## 5-layer stack of WS2 in AbA BcB CaC AcA CaC stacking, stacking notation starts at the bottom, capitals mark anions
rev-vdW-DF2 results
remark: not checked against measurements
valence band maximum relative to the vacuum above: -5.383 eV
conduction band minimum relative to the vacuum above: -4.319 eV

## parallel-stacked bilayer MoS2 in AbA BcB registry, biaxial strain of +4%, stacking sequence read from the bottom up, capital letters denote anions
HSE06 on r²SCAN+rVV10 geometries results
remark: not checked against measurements
valence band maximum relative to the vacuum above (at Γ): -5.774 eV
share of the valence band maximum on layer 1 from the bottom: 46 %
share of the valence band maximum on layer 2 from the bottom: 55 %
conduction band minimum relative to the vacuum above (at K): -4.976 eV
share of the conduction band minimum on layer 1 from the bottom: 100 %
share of the conduction band minimum on layer 2 from the bottom: 0.00 %

## 4-layer stack of H-MoTe2 in AbA BcB CbC BcB stacking, stacking notation starts at the bottom, capitals mark anions
rev-vdW-DF2 results
remark: not checked against measurements
valence band maximum relative to the vacuum above: -4.991 eV
conduction band minimum relative to the vacuum above: -4.182 eV

## 4-layer stack of BN in Ab Bc Ca Ab stacking, stacking notation starts at the bottom, capitals mark anions
DFT (LDA) results
remark: not checked against measurements
valence band maximum relative to the vacuum above: -5.691 eV
conduction band minimum relative to the vacuum above: -1.798 eV

## monolayer PtS2 on a polar monolayer of α-In2Se3-type Ga2S3, 1×1 on 1×1 cells, the polar layer strained to fit, the polar layer's dipole away from PtS2, which lies on its sixfold side
rev-vdW-DF2 results
remark: not checked against measurements
valence band maximum relative to the vacuum above: -6.396 eV
conduction band minimum relative to the vacuum above: -5.282 eV

## van der Waals stack of two oppositely oriented HfSe2 monolayers in the AbC AcB arrangement, biaxial strain of -4%, stacking sequence read from the bottom up, capital letters denote anions
r²SCAN+rVV10 results
remark: not checked against measurements
valence band maximum relative to the vacuum above (at Γ): -5.340 eV
share of the valence band maximum on layer 1 from the bottom: 85 %
share of the valence band maximum on layer 2 from the bottom: 15 %
conduction band minimum relative to the vacuum above (at M): -5.104 eV
share of the conduction band minimum on layer 1 from the bottom: 2 %
share of the conduction band minimum on layer 2 from the bottom: 98 %

## a bilayer of α-In2Se3 (fourfold side down) on α-In2Se3 (fourfold side up) in AcBbA BcCaB stacking, at -2% biaxial strain, sites lettered from the bottom, anions in capitals
rev-vdW-DF2 with spin-orbit coupling results
remark: not checked against measurements; a layer's own planes slip at some shifts, so it may keep its form only by symmetry
valence band maximum relative to the vacuum above (at Γ): -6.253 eV
share of the valence band maximum on layer 1 from the bottom: 0.00 %
share of the valence band maximum on layer 2 from the bottom: 100 %
conduction band minimum relative to the vacuum above (at Γ): -5.860 eV
share of the conduction band minimum on layer 1 from the bottom: 49 %
share of the conduction band minimum on layer 2 from the bottom: 51 %

## stack of MoSe2, MoSe2 and WSe2 (bottom to top) in AbA BcB AbA stacking, sites labeled bottom to top, uppercase for anions and lowercase for cations, strained to the same lattice parameter
rev-vdW-DF2 results
remark: not checked against measurements
valence band maximum relative to the vacuum above: -5.175 eV
conduction band minimum relative to the vacuum above: -4.135 eV

## 4-layer stack of InSe in AbbA BccB CbbC BaaB stacking, stacking notation starts at the bottom, capitals mark anions
r²SCAN+rVV10 results
remark: not checked against measurements
valence band maximum relative to the vacuum above (at 0.11 of the way from Γ to K): -5.732 eV
share of the valence band maximum on layer 1 from the bottom: 16 %
share of the valence band maximum on layer 2 from the bottom: 34 %
share of the valence band maximum on layer 3 from the bottom: 35 %
share of the valence band maximum on layer 4 from the bottom: 15 %
conduction band minimum relative to the vacuum above (at Γ): -4.547 eV

## 2D GeSe (monolayer, SnS prototype), biaxially strained by -2%, initialized in a polar state and then relaxed
r²SCAN+rVV10 results
remark: not checked against measurements
valence band maximum relative to the vacuum above (at 0.80 of the way from Γ to X): -4.666 eV
conduction band minimum relative to the vacuum above (at 0.80 of the way from Γ to Y): -3.445 eV

## parallel-stacked bilayer WSe2 in AbA BcB registry, out-of-plane pressure of 0.5 GPa, stacking labeled bottom to top, anions in uppercase
DFT (LDA) results
remark: not checked against measurements
valence band maximum relative to the vacuum above: -5.206 eV
conduction band minimum relative to the vacuum above: -3.960 eV

## bilayer van der Waals heterostructure of HfSe2 on GaSe with parallel AbbA CaB stacking, sites labeled bottom to top, uppercase for anions and lowercase for cations, strained to the same lattice parameter
r²SCAN+rVV10 results
remark: not checked against measurements
valence band maximum relative to the vacuum above (at 0.18 of the way from Γ to K): -5.898 eV
share of the valence band maximum on layer 1 from the bottom: 84 %
share of the valence band maximum on layer 2 from the bottom: 16 %
conduction band minimum relative to the vacuum above (at M): -4.979 eV
share of the conduction band minimum on layer 1 from the bottom: 1 %
share of the conduction band minimum on layer 2 from the bottom: 99 %

## parallel bilayer of CdI2-type PbCl2 on InSe in AbbA BcA stacking, sites labeled bottom to top, uppercase for anions and lowercase for cations, strained to the same lattice parameter
DFT (LDA) results
remark: not checked against measurements
valence band maximum relative to the vacuum above: -5.959 eV
conduction band minimum relative to the vacuum above: -4.588 eV

## parallel bilayer of PtS2 on H-MoTe2 in AbA BcA stacking, sites labeled bottom to top, uppercase for anions and lowercase for cations, strained to the same lattice parameter
rev-vdW-DF2 results
remark: not checked against measurements
valence band maximum relative to the vacuum above: -5.585 eV
conduction band minimum relative to the vacuum above: -4.777 eV

## parallel-stacked bilayer MoSe2 in AbA BcB registry, out-of-plane pressure of 2 GPa, stacking labeled bottom to top, anions in uppercase
optB86b-vdW results
remark: not checked against measurements
valence band maximum relative to the vacuum above: -5.184 eV
conduction band minimum relative to the vacuum above: -4.160 eV

## van der Waals heterostructure of monolayer PtSe2 on polar monolayer Ga2S3 (α-In2Se3 structure), 1×1 overlayer on a 1×1 polar substrate strained to fit, tetrahedral side up, substrate P↑ (toward PtSe2)
optB86b-vdW results
remark: not checked against measurements
valence band maximum relative to the vacuum above: -5.777 eV
conduction band minimum relative to the vacuum above: -4.460 eV

## single-layer MoS2 stacked on polar single-layer CuGaP2Se6, (2×2)/(1×1) heterostructure, polar layer lattice-matched by strain and polarized away from the MoS2 on its Cu-free face
rev-vdW-DF2 results
remark: not checked against measurements
valence band maximum relative to the vacuum above: -5.929 eV
conduction band minimum relative to the vacuum above: -5.043 eV

## a bilayer of WSSe (S-W-Se from the bottom) on MoSSe (S-Mo-Se from the bottom) in AbA BcB stacking, sites lettered from the bottom, anions in capitals, strained to a common lattice
r²SCAN+rVV10 results
remark: not checked against measurements
valence band maximum relative to the vacuum above (at Γ): -4.694 eV
share of the valence band maximum on layer 1 from the bottom: 73 %
share of the valence band maximum on layer 2 from the bottom: 27 %
conduction band minimum relative to the vacuum above (at K): -3.466 eV
share of the conduction band minimum on layer 1 from the bottom: 0.00 %
share of the conduction band minimum on layer 2 from the bottom: 100 %

## bilayer of PtSSe (S-Pt-Se from the bottom) on H-MoTe2 in AbA CbA stacking, sites labeled bottom to top, uppercase for anions and lowercase for cations, strained to the same lattice parameter
DFT (LDA) results
remark: not checked against measurements
valence band maximum relative to the vacuum above: -4.742 eV
conduction band minimum relative to the vacuum above: -4.349 eV

## 3-layer stack of GaS in AbbA CaaC AbbA stacking, stacking notation starts at the bottom, capitals mark anions
r²SCAN+rVV10 results
remark: not checked against measurements
valence band maximum relative to the vacuum above (at 0.10 of the way from Γ to K): -6.047 eV
share of the valence band maximum on layer 1 from the bottom: 24 %
share of the valence band maximum on layer 2 from the bottom: 51 %
share of the valence band maximum on layer 3 from the bottom: 24 %
conduction band minimum relative to the vacuum above (at M): -3.857 eV
share of the conduction band minimum on layer 1 from the bottom: 21 %

## 2D GeS (monolayer, SnS prototype), with -2% strain applied along zigzag at constant armchair lattice parameter, initialized polar and then relaxed
DFT (LDA) results
remark: not checked against measurements
valence band maximum relative to the vacuum above: -4.488 eV
conduction band minimum relative to the vacuum above: -3.572 eV

## bilayer van der Waals heterostructure of SnSe2 on GaSe with parallel AbbA CaB stacking, sites labeled bottom to top, uppercase for anions and lowercase for cations, strained to the same lattice parameter
rev-vdW-DF2 with spin-orbit coupling results
remark: not checked against measurements
valence band maximum relative to the vacuum above (at 0.21 of the way from Γ to K): -5.829 eV
share of the valence band maximum on layer 1 from the bottom: 81 %
share of the valence band maximum on layer 2 from the bottom: 19 %
conduction band minimum relative to the vacuum above (at M): -5.448 eV
share of the conduction band minimum on layer 1 from the bottom: 2 %
share of the conduction band minimum on layer 2 from the bottom: 98 %

## parallel bilayer of WSi2N4 on MoSi2N4 in AbBcBbA CaAbAaC stacking, sites labeled bottom to top, uppercase for anions and lowercase for cations, strained to the same lattice parameter
r²SCAN+rVV10 results
remark: not checked against measurements
valence band maximum relative to the vacuum above (at Γ): -5.225 eV
share of the valence band maximum on layer 1 from the bottom: 2 %
share of the valence band maximum on layer 2 from the bottom: 98 %
conduction band minimum relative to the vacuum above (at K): -3.700 eV
share of the conduction band minimum on layer 1 from the bottom: 100 %
share of the conduction band minimum on layer 2 from the bottom: 0.00 %

## a CuInP2S6-type monolayer of CuInP2S6, at -2% biaxial strain, relaxed from a polar start, dipole pointing up
DFT-r2SCAN results
remark: not checked against measurements
valence band maximum relative to the vacuum above: -5.875 eV
conduction band minimum relative to the vacuum above: -3.667 eV

## an antiparallel bilayer of PtSe2 in AbC AcB stacking, under a vertical pressure of 2 GPa, sites lettered from the bottom, anions in capitals
optB86b-vdW results
remark: not checked against measurements
valence band maximum relative to the vacuum above: -5.058 eV
conduction band minimum relative to the vacuum above: -4.659 eV

## monolayer H-MoTe2 on a polar monolayer of α-In2Se3-type Ga2S3, 1×1 on 1×1 cells, the polar layer strained to fit, the polar layer's dipole towards H-MoTe2, which lies on its fourfold side
optB86b-vdW results
remark: not checked against measurements
valence band maximum relative to the vacuum above: -5.049 eV
conduction band minimum relative to the vacuum above: -3.882 eV

## 2L In2S3 (α-In2Se3 type, fourfold sides outward, AbBcA BaCcB), stacking notation starts at the bottom, capitals mark anions
DFT (LDA) results
remark: not checked against measurements; a layer's own planes slip at some shifts, so it may keep its form only by symmetry
valence band maximum relative to the vacuum above: -5.473 eV
conduction band minimum relative to the vacuum above: -4.608 eV

## single-layer WS2 stacked on polar single-layer CuInP2Se6, 2×2 top layer, 1×1 polar bottom layer strained to fit, its intrinsic dipole pointing to WS2 above its Cu side
HSE06 on r²SCAN+rVV10 geometries results
remark: not checked against measurements
valence band maximum relative to the vacuum above (at Γ in the supercell's folded zone): -5.980 eV
share of the valence band maximum on layer 1 from the bottom: 100 %
share of the valence band maximum on layer 2 from the bottom: 0.00 %
conduction band minimum relative to the vacuum above (at K in the supercell's folded zone): -3.799 eV
share of the conduction band minimum on layer 1 from the bottom: 0.00 %
share of the conduction band minimum on layer 2 from the bottom: 100 %

## 1L H-WSTe (Te-W-S, Te side down) on 1L WSe2 in the AbA BaB configuration, sites labeled bottom to top, uppercase for anions and lowercase for cations, strained to the same lattice parameter
optB86b-vdW results
remark: not checked against measurements
valence band maximum relative to the vacuum above: -5.958 eV
conduction band minimum relative to the vacuum above: -5.061 eV

## 2D SnSe (monolayer, SnS prototype), with -2% strain applied along zigzag at constant armchair lattice parameter, initialized polar and then relaxed
PBEsol with spin-orbit coupling results
remark: not checked against measurements; it has no polar well
valence band maximum relative to the vacuum above (at 0.84 of the way from Γ to X): -3.976 eV
conduction band minimum relative to the vacuum above (at 0.84 of the way from Γ to Y): -3.578 eV

## two-layer WSe2/MoSSe heterostack (bottom to top: WSe2, then S-Mo-Se, on sites AbA CaC), sites labeled bottom to top, uppercase for anions and lowercase for cations, strained to the same lattice parameter
r²SCAN+rVV10 results
remark: not checked against measurements
valence band maximum relative to the vacuum above (at K): -4.631 eV
share of the valence band maximum on layer 1 from the bottom: 99 %
share of the valence band maximum on layer 2 from the bottom: 1 %
conduction band minimum relative to the vacuum above (at K): -3.999 eV
share of the conduction band minimum on layer 1 from the bottom: 0.00 %
share of the conduction band minimum on layer 2 from the bottom: 100 %

## antiparallel bilayer of H-WTe2 on H-MoTe2 in AbA CbC stacking, sites labeled bottom to top, uppercase for anions and lowercase for cations, strained to the same lattice parameter
r²SCAN+rVV10 results
remark: not checked against measurements
valence band maximum relative to the vacuum above (at K): -4.879 eV
share of the valence band maximum on layer 1 from the bottom: 1 %
share of the valence band maximum on layer 2 from the bottom: 99 %
conduction band minimum relative to the vacuum above (at K): -3.868 eV
share of the conduction band minimum on layer 1 from the bottom: 100 %
share of the conduction band minimum on layer 2 from the bottom: 0.00 %